DFT results

## interstitial N atom in the vicinity of the SiO₂/Si₃N₄ interface, amorphous SiO₂ layer, 1.2 Å away from interface 1, bonded to 1 nitrogen when the charge is +3 and to 3 silicon when it is -3
HSE06 results
remark: one site in one model; one charge is only metastable; its rebonding leaves an atom further out short of a bond; not converged with the cell's size; this method missed its lab check
thermodynamic transition level ε(+3/+2) relative to the valence band maximum of amorphous Si₃N₄: -0.95 eV
E_c − E(+3/+2), amorphous Si₃N₄: 5.39 eV
thermodynamic transition level ε(+3/+2) relative to the valence band maximum of amorphous SiO₂: 1.47 eV
E_c − E(+3/+2), amorphous SiO₂: 6.01 eV